Mn2FeCoAl8 (I4/mmm) was studied in PBEsol, where its DOS near EF (about ±0.4 eV) equals 0.542 states/eV per atom, its spin polarization near the Fermi level equals -26.89 %, its G_VRH equals 78.61 GPa, its E_VRH equals 200.3 GPa, its maximum zone-centre phonon frequency ω_max of the modelled cell equals 439.6 1/cm and its largest local spin magnetic moment μ_spin equals 0.993 μ_B.
Ti4MoCu3 (P4/mmm) was studied in OFR2, where its net magnetization equals 0.26 μB/atom.
Cd2SnSe2S2 (Fmm2) was studied in LAK, where its volume per atom equals 29.7 A^3/atom.
Within HSE06, AgCoZnGa (F-43m) (in the unit cell of IrCoZnGa) is found to have a DOS near EF (about ±0.2 eV) of 0.176 states/eV per atom, a spin polarization near the Fermi level of -4.29 % and a largest local spin magnetic moment μ_spin of 1.748 μ_B.
Hf2TiSiC4 (P3m1) was studied in SevenNet-l3i5 (machine-learned potential), where its bulk modulus B0 equals 151 GPa.
Hf2ZnN (P63/mmc) (at 3 GPa) was studied in PET-OMat-S (machine-learned potential), where its volume per atom equals 15.4 A^3/atom.
Pd3In (P6_3/mmc) was studied in HSEsol+SOC, where its theoretical energy band gap equals 0.00 eV.
Within PBEsol, Tl2HfCl2Br4 (C2/m) is found to have a harmonic mean of the directional hole effective masses of 0.825 mₑ.